At the rev-vdW-DF2 level, the decomposition of surface-bound CH3CO to surface-bound CH3C and oxygen adatom on W(110) (remark: not checked against measurements) shows a reaction energy (each species adsorbed separately) of -1.81 eV.
According to r²SCAN, orthorhombic Pca2₁ Hf0.5Zr0.5O2 (in-plane cell vectors of the polar phase's (001) plane scaled by -2% biaxial strain, own orientation of lowest energy, one special quasi-random Hf16Zr16O64 cell) (remark: not checked against measurements) has an energy relative to the polar Pca21 film of -22.2 meV per formula unit.